Computed values

DFT (PBE) run on ordered Hf0.25Zr0.75O2 (I-42m, tetragonal), F atom occupying an O lattice site (F_O) (next to 1 Hf and 1 Zr), 1 out of 16 finished: energy of substitution = 0.8 eV
vdW-DF-C09 run on SrTiO3 (P4/mbm), H substituting for O (site 2 of 2), 1 in 18 (remark: doubtful: it includes the strain energy of another functional's geometry) finished: energy of substitution = 4.5 eV
DFT (PBE) run on ordered Cs0.25K0.75Br (Im-3m, cubic), Te atom occupying a Br lattice site (Te_Br), 1 out of 16 finished: energy of substitution = 3.0 eV
DFT (PBE) run on cuprite-type argentous oxide, N atom occupying an O lattice site (N_O), 1 out of 8 finished: energy of substitution = 3.0 eV
DFT (PBEsol) run on gamma-germanium(IV) nitride (Fd-3m, cubic), S atom occupying a N lattice site (S_N), 1 out of 16 (remark: doubtful) finished: energy of substitution = 2.5 eV
PET-OMat-S (machine-learned potential) run on 2H delafossite AuAlO2, Si atom occupying an Al lattice site (Si_Al), 1 out of 8 finished: energy of substitution = 1.9 eV
PET-OMat-S+D3(BJ) (machine-learned potential) run on ordered W0.5Mo0.5SSe (P3m1, trigonal), Br atom occupying a S lattice site (Br_S) (next to 3 Mo), 1 out of 8 finished: energy of substitution = 0.9 eV
DFT (LDA) run on WSeTe (P-6m2, hexagonal), Bi atom occupying a Se lattice site (Bi_Se), 1 out of 8 (remark: doubtful: it includes the strain energy of another functional's geometry) finished: energy of substitution = 2.3 eV
DFT (LDA) run on ScSbSe2Te (R3m), Br substituting for Se (6-fold site), 1 in 14 (remark: doubtful: it includes the strain energy of another functional's geometry) finished: energy of substitution = 0.0 eV
DFT (PBE) run on ordered Mg0.6Zn0.4O (Immm, orthorhombic), Ga atom occupying a Zn lattice site (Ga_Zn), 1 out of 10 finished: energy of substitution = 1.0 eV
DFT (r2SCAN) run on zinc silicon arsenide (R3m, rhombohedral), Ga atom occupying a Zn lattice site (Ga_Zn), 1 out of 7 (remark: doubtful: it includes the strain energy of another functional's geometry) finished: energy of substitution = 0.0 eV
DFT (r2SCAN) run on Ba3In2O5F2 (I4/mmm, tetragonal), Pb atom occupying an In lattice site (Pb_In), 1 out of 4 (remark: doubtful: it includes the strain energy of another functional's geometry) finished: energy of substitution = 2.6 eV
PET-MAD-S 1.6 (machine-learned potential) run on Ta2Mo2S5Te3 (Cm), Cl substituting for S (site 3 of 5), 1 in 10 (remark: doubtful: it includes the strain energy of another functional's geometry) finished: energy of substitution = -0.2 eV
DFT (PBEsol) run on BeZn4SeTe4 (Cm), Al substituting for Zn (site 4 of 4), 1 in 12 finished: energy of substitution = 1.3 eV
DFT (PBEsol) run on SrScB4C4 (P4/m, tetragonal), W atom occupying a Sc lattice site (W_Sc), 1 out of 4 finished: energy of substitution = 4.6 eV
DFT (PBEsol) run on Cd2Zn4S5Se (P3m1), Ag substituting for Cd (next to 1 S and 3 Se), 1 in 6 finished: energy of substitution = 1.2 eV
SevenNet-0+D3(BJ) (machine-learned potential) run on Na2BaSi4 (Ima2, orthorhombic), Sr atom occupying a Na lattice site (Sr_Na) (13-fold site), 1 out of 8 finished: energy of substitution = -1.3 eV
PET-OMAD-S (machine-learned potential) run on NbWSe4 (P-6m2), Bi substituting for W, 1 in 4 (remark: doubtful: it includes the strain energy of another functional's geometry) finished: energy of substitution = 4.0 eV
DFT (r2SCAN) run on ordered CuIn0.25Ga0.75O2 (P2/m, monoclinic), Zn atom occupying a Cu lattice site (Zn_Cu) (site 1 of 2), 1 out of 8 finished: energy of substitution = 0.4 eV
DFT (PBEsol) run on ordered Ge0.25Si0.75 (R3m, rhombohedral), Ga atom occupying a Ge lattice site (Ga_Ge), 1 out of 7 (remark: doubtful: it includes the strain energy of another functional's geometry) finished: energy of substitution = 0.6 eV
PET-OMat-S (machine-learned potential) run on sodium hydride (Fm-3m, cubic), Sn atom occupying a Na lattice site (Sn_Na), 1 out of 16 finished: energy of substitution = 2.8 eV
PET-MAD-S 1.6 (machine-learned potential) run on Li2RhPtGa4 (R-3m, rhombohedral), In atom occupying a Ga lattice site (In_Ga) (14-fold site), +2% equibiaxial strain in (0001) ∥ cubic {111}, replacing 1 in every 16 finished: energy of substitution = 0.1 eV
SevenNet-0 (machine-learned potential) run on Y4P2S3 (P-6m2, hexagonal), F atom occupying a S lattice site (F_S), 1 out of 9 finished: energy of substitution = -3.3 eV
DFT (PBEsol) run on MoPt2Si3 (Pmc2_1, orthorhombic), Ga atom occupying a Si lattice site (Ga_Si) (next to 1 Mo, 5 Pt and 2 Si), 1 out of 12 finished: energy of substitution = 0.3 eV
r2SCAN+D3(BJ) run on KLiTe (P4/nmm, tetragonal), Pb atom occupying a Li lattice site (Pb_Li), doped at 1 in 8, biaxially strained by +1.5% in the (001) plane (remark: doubtful: it includes the strain energy of another functional's geometry) finished: energy of substitution = 3.6 eV
DFT (PBE) run on Na2HCl (R-3m, rhombohedral), S atom occupying a Cl lattice site (S_Cl), -0.8% equibiaxial strain in (0001) ∥ cubic {111}, replacing 1 in every 7 (remark: doubtful: it includes the strain energy of another functional's geometry) finished: energy of substitution = 3.3 eV
WC run on Zn3Si2GeN6 (P31m, trigonal), In atom occupying a Si lattice site (In_Si), 1 out of 6 (remark: doubtful: it includes the strain energy of another functional's geometry) finished: energy of substitution = 2.6 eV
DFT (PBEsol) run on NaLiHg (P-6m2, hexagonal), In atom occupying a Li lattice site (In_Li), 1 out of 12 (remark: doubtful: it includes the strain energy of another functional's geometry) finished: energy of substitution = -0.2 eV
SevenNet-0 (machine-learned potential) run on ordered Sn0.5Ge0.5 (P3m1, trigonal), Mn atom occupying a Sn lattice site (Mn_Sn), 1 out of 18 finished: energy of substitution = 1.0 eV
PET-OMAD-S (machine-learned potential) run on Si7C (P-1, triclinic), B atom occupying a C lattice site (B_C), 1 out of 4 finished: energy of substitution = -0.8 eV
DFT (PBE) run on ordered Mg0.75Zn0.25O (P2/m, monoclinic), Ga atom occupying a Zn lattice site (Ga_Zn), 1 out of 4 finished: energy of substitution = 1.2 eV
DFT (PBE) run on Ti2CN (I4_1/amd, tetragonal), O atom occupying a N lattice site (O_N), 1 out of 8 finished: energy of substitution = -1.9 eV